Computed values

At the EAM (force field) level, FeCoNi₂Pt₄ (#139) shows a V/N of 12.7 A^3/atom.

At the DFT-r2SCAN level, YSc₃Al₄ (#229) shows a V/N of 20.3 A^3/atom.

At the DFT-r2SCAN level, MgIn2 (P-62m) shows a V/N of 24.4 A^3/atom.

At the EAM (force field) level, Pt₂Pd₃Cu (#123) shows a V/N of 14.3 A^3/atom.